Compound & Space group & Case & Functional & Electron effective mass [m₀] \\
\hline
selenium & P3$_1$21, No. 152 & +1.5% biaxial strain in the (0001) plane, other dimensions held & SCAN & 0.14 \\
MgZnSSe & Pmm2 & -1% uniaxial strain along [001] & PBE & 0.18 \\